First-principles data

Crystal, Case, Theory, Remark, Result
theta-Al2O3, "v(Al)-H(i), charge -1, spin 1/2, on the Al site with 4 O at a mean 1.77 Å, about Cs symmetry, nucleus: O with 2 Al at 1.89 to 1.90 Å, with the most spin", PBEsol on HSE06 geometries, -, a_iso(¹⁷O) -30.6 MHz; ¹⁷O dipolar hyperfine coupling T (A∥ = a_iso + 2T) -107 MHz; ¹⁷O quadrupole coupling constant -11.8 MHz; N↑ − N↓ in the atom's Voronoi cell 0.723 electrons
monoclinic HfO2, "Al(Hf)-Cu(i), charge +3, spin 1/2, about C1 symmetry, nucleus: O with 1 Al at 2.03 Å, 3 Hf at 2.22 to 2.70 Å and 1 Cu at 2.36 Å, 2.47 Å from the atom with the most spin", PBEsol on HSE06 geometries, -, a_iso(¹⁷O) -12.0 MHz; ¹⁷O dipolar hyperfine coupling T (A∥ = a_iso + 2T) -19.5 MHz; ¹⁷O quadrupole coupling constant -1.62 MHz; N↑ − N↓ in the atom's Voronoi cell 0.126 electrons
m-ZrO2, "point defect Ni(Zr), charge 0, spin 1, about C1 symmetry, nucleus: O with 3 Zr at 2.05 to 2.20 Å, 4.08 Å from the atom with the most spin", PBEsol on HSE06 geometries, "a lower, rearranged state exists; not a gapped ground state in this method", a_iso(¹⁷O) -2.89 MHz; ¹⁷O dipolar hyperfine coupling T (A∥ = a_iso + 2T) -5.07 MHz; N↑ − N↓ in the atom's Voronoi cell 0.063 electrons